Calculated properties

At the r²SCAN level, Ti6ScBi7O24 (P1) shows a r2SCAN gap without the coupling of 2.55 eV.